{"compound": "α-cristobalite SiO2(101) with a single-silanol density of 4.9 nm⁻²", "system": "band of the Si-O stretch of OH bonded to Si (mixed with the motion of the slab's own bonds; the lower in wavenumber of 2 such; one mode per cell) at the reacting site before the step Hf-O-H* + SiMe3(NMe2) → Hf-O-SiMe3* + HNMe2 (earlier: HfCl4 binds at O-H and loses Cl as HCl, then H2O replaces the grafted group's Cl with OH, releasing HCl (three times)), in-plane cell area of 1.6 nm²", "method": "PBEsol", "remark": "such values missed their lab check in r2SCAN+rVV10", "harmonic wavenumber [1/cm]": 893}